Simulation summary

Mn2Fe2PtNi3 [C2/m] by WC => total magnetic moment per atom 0.00 Bohr magnetons per atom
Co₉ZnGa₂ [P4/mmm], with the lattice vectors of Cu₉ZnGa₂ by DFT (PBEsol) => total magnetic moment per atom 1.08 Bohr magnetons per atom